When ordered Sc0.25Ga0.25Al0.5N [Cm, monoclinic] is calculated with hybrid DFT (HSE06), the energy relative to the Pm order with 46% unlike pairs is -3.430 meV/atom.
We ran rMS-RPBEl on Pt2Ag [I4/mmm, tetragonal] and found that its density of states within about 0.2 eV of the Fermi level is 1.172 states/eV per atom and its mean Fermi velocity is 3.394 10⁵ m/s.
When Fe2Ru9Au [P4/mmm, tetragonal] is calculated with PET-OMat-S (machine-learned potential), the shear modulus (Hill average) is 149.0 GPa, the Young's modulus (Hill average) is 371.6 GPa, the elastic constant C11 is 387.2 GPa, the elastic constant C12 is 178.8 GPa, the elastic constant C13 is 172.6 GPa and the elastic constant C33 is 381.6 GPa.
We ran hybrid DFT (HSE06) on Pt2PN3 [P21, monoclinic] and found that its computed smallest direct gap is 1.242 eV.
When Ti4W5 [I4/mmm, tetragonal] (uniaxial [100] strain of +1.2%) is calculated with hybrid DFT (HSE06), the volume is 16.2 Å³ per atom.
When Li2MgCoN2 [R3m, rhombohedral] is calculated with DFT (LDA) (remark: not the ground state), the magnetic moment is 0.34 μB per atom.
When MgNi2Al [P4/mmm, tetragonal] is calculated with DFT (r2SCAN), the density of states within about 0.2 eV of the Fermi level is 0.504 states/eV per atom and the mean Fermi velocity is 4.835 10⁵ m/s.
When ordered Hf0.5Zr0.5OSe [Pmm2, orthorhombic] (pressure: 8 GPa) is calculated with DFT-PBEsol (remark: without LO-TO splitting), the highest zone-center phonon is 563 cm⁻¹.
We ran DFT (r2SCAN) on Ta2Nb2VC5 [R3m, rhombohedral] (ε_biax = +0.75% in the (0001) plane) and found that its computed band gap is 0.00 eV.
We ran DFT (LDA) on Co3Sn2Sb [P4/mmm, tetragonal] and found that its magnetic moment is 0.24 μB per atom.
When CSe2 [Pbcn] is calculated with r²SCAN+D3(BJ), the energy relative to the P42/mnm structure is -10.09 meV/atom.
We ran PBEsol+DMFT on CoPd [R-3m, rhombohedral] (pressure: 9 GPa) and found that its largest lasting moment of a d shell in the paramagnet is 1.820 μB and its largest instantaneous moment of a d shell is 1.940 μB.
We ran DFT (LDA) on TaNbC2 [Pm] (remark: doubtful: it includes the strain energy of another functional's geometry) and found that its energy relative to the P2/m order is 0.859 meV/atom.
When Ni5Sn2 [P4/mmm, tetragonal] (in the unit cell of Pt5Sn2) is calculated with DFT-PBEsol, the elastic constant C33 is 54.76 GPa, the elastic constant C44 is 27.36 GPa, the Poisson's ratio (Hill average) is 0.177, the longitudinal speed of sound in a polycrystal is 2.884 km/s, the transverse speed of sound in a polycrystal is 1.807 km/s and the elastic Debye temperature is 229.1 K.
When NiFe8Pt [Cmmm] is calculated with DFT-PBEsol, the density of states within about 0.2 eV of the Fermi level is 1.056 states/eV per atom, the spin polarisation near the Fermi level is 10.22 % and the largest spin moment on one atom is 2.509 μB.
When SrLaRu2Pb2 [P4mm, tetragonal] (in the unit cell of SrLaRu2Ge2) is calculated with DFT (r2SCAN), the density of states within about 0.2 eV of the Fermi level is 0.857 states/eV per atom.
We ran r²SCAN+D3(BJ) on Ti2SiSbTe2 [P-4m2, tetragonal] (in the unit cell of Ti2SiAsTe2) and found that its bulk modulus is 76 GPa.
We ran rev-vdW-DF2 on TiSe5 [Cmcm] (+1.2% biaxial strain in the (010) plane) and found that its reflectance at 589 nm is 43.26 %, its refractive index at 589 nm is 2.505, its extinction coefficient at 589 nm is 2.318, its refractive index at 193 nm is 1.176 and its extinction coefficient at 193 nm is 1.273.
When CoAl2Ga2 [C2/m, monoclinic] is calculated with DFT (LDA), the density of states within about 0.2 eV of the Fermi level is 0.351 states/eV per atom.
We ran HSE12s on NiCo3Ge3Si [R3, rhombohedral] (ε_biax = -0.8% in the (10-10) plane) and found that its density of states within about 0.2 eV of the Fermi level is 0.259 states/eV per atom, its energy relative to the unstrained cell is 1.638 meV/atom and its mean in-plane stress, positive in tension is -2.902 GPa.
When MoSn2S4Se2 [C2/m, monoclinic] (ε_biax = -1% in the (001) plane) is calculated with rev-vdW-DF2, the density of states within about 0.2 eV of the Fermi level is 0.434 states/eV per atom, the spin polarisation near the Fermi level is 35.55 %, the largest spin moment on one atom is 0.671 μB, the energy relative to the unstrained cell is 1.779 meV/atom and the mean in-plane stress, positive in tension is -1.304 GPa.
We ran r²SCAN+rVV10 on cubic perovskite CaVO3 and found that its formation energy is -3.06 eV per atom.
When Ni6Mn5Fe [C2/m, monoclinic] is calculated with DFT (r2SCAN) (remark: doubtful: it relaxed to a cell whose proportions differ from the given one's by over 8%), the volume is 12.4 Å³ per atom.
We ran DFT-PBEsol on CoPdAs [P4/nmm, tetragonal] (in the unit cell of CoCuAs) and found that its density of states within about 0.2 eV of the Fermi level is 0.268 states/eV per atom.